Calculated properties

## clean W(110) vs. a-Si3N4, σ(NH2) = 4.3 nm⁻², σ(NH) = 4.3 nm⁻², initial uptake of SiH3(NSi2H6) after the inhibitor (dimethylamino)trimethylsilane (100 Pa; a layer with a one-molecule gap in each cell wherever it stays), precursor at 10 Pa
transition-state theory on r2SCAN+rVV10 (no better than guessing on published processes) results
remark: this method missed its lab check on sticking probabilities; first steps on ideal surfaces, not a film's selectivity; one patch of a glass that a learned potential made; the slab has a lower form; this approach missed its lab check on selectivity; uptake on Si3N4 may be too low; uptake on W(110) may be too high
log10 uptake rate on W(110) minus log10 uptake rate on Si3N4 at 150 °C: 9.0
log10 uptake rate on W(110) minus log10 uptake rate on Si3N4 at 250 °C: 8.3
log10 uptake rate on W(110) minus log10 uptake rate on Si3N4 at 350 °C: 7.8